| Compound | Space group | System | Theory | Remark | Result |
|---|---|---|---|---|---|
| SnCu₂Te₃ | #44 | - | r2SCAN+SOC | - | volume 28.8 Å³ per atom |
| Sn₂Co₂Ba | #139 | - | PBEsol+DMFT | - | largest lasting moment of a d shell in the paramagnet 0.532 μB; largest instantaneous moment of a d shell 1.510 μB; mass enhancement of the quasiparticles 1.949 |
| Sn₂NiAuPd | #156 | - | GGA-PBEsol | without LO-TO splitting | highest zone-center phonon 212 cm⁻¹ |
| MgZnMo2N4 | P-3m1 | - | GGA-PBEsol | - | electron effective mass 0.68 electron masses |
| HgBaO₂ | #194 | - | GGA-PBEsol | without LO-TO splitting | highest zone-center phonon 704 cm⁻¹ |
| orthorhombic nickel monosilicide | #62 | - | BEEF-vdW | - | density of states within about 0.2 eV of the Fermi level 0.299 states/eV per atom |
| L12 Rh₃Nb | - | under biaxial strain of +3% in the (110) plane | HSE | - | density of states within about 0.2 eV of the Fermi level 0.388 states/eV per atom; mean Fermi velocity 6.540 10⁵ m/s; energy relative to the unstrained cell 44.95 meV/atom; mean in-plane stress, positive in tension 15.80 GPa |
| BaMn2BiAs | I4mm | - | M06-SX | not the ground state | magnetic moment 1.82 μB per atom |
| In₆S₂Se₂Te₅ | #12 | at the lattice parameters of Sb₆S₂Se₂Te₅ | r2SCAN+D3(BJ) | - | mean distance to the nearest neighbour 2.715 Å; mean distance from the In site to its first shell of neighbours 2.906 Å |
| NiPd₄ | #139 | - | MEAM (force field) | - | bulk modulus 192 GPa |
| Cd3Hg2S4Te | Imm2 | -3% biaxial strain in the (100) plane | GGA-PBEsol | doubtful: it relaxed to a cell whose proportions differ from the given one's by over 8% | calculated band gap 0.00 eV |
| Zn₄HgSe₂Te₃ | #160 | - | PET-MAD-S 1.6+D3(BJ) (machine-learned potential) | - | lowest optical phonon at the zone centre (negative if imaginary) 23.67 cm⁻¹ |
| NbHf₂C₃ | #12 | - | r2SCAN+SOC | - | volume 12.0 Å³ per atom |
| Cu2S | Cmcm | - | GGA-PBEsol | - | lowest optical phonon at the zone centre (negative if imaginary) 55.96 cm⁻¹ |
| CsNaMg2P2 | P4mm | - | r²SCAN | - | hole mass (harmonic mean over directions) 0.744 m_e |
| IrLu | #194 | ε_[0001] = +1.2%, uniaxial | N12 | - | density of states within about 0.2 eV of the Fermi level 0.987 states/eV per atom; mean Fermi velocity 3.319 10⁵ m/s; energy relative to the unstrained cell 0.896 meV/atom; uniaxial stress, positive in tension 0.706 GPa |